Calculated properties

compound & theory & remark & log10 of the forward rate coefficient in s⁻¹ at 200 °C & log10 of the forward rate coefficient in s⁻¹ at 300 °C & log10 of the forward rate coefficient in s⁻¹ at 400 °C \\
\hline
dissociation of Mo((CH₃)₃CNH)(NH₂)* into Mo(NH₂)* and (CH₃)₃CNH* on Mo/N-terminated β-Mo₂N(001) & harmonic transition-state theory on optB88-vdW//rev-vdW-DF2 & the same calculation in rev-vdW-DF2 missed its lab check on barriers; the program warned about an electronic state & 1.4 & 3.4 & 4.8 \\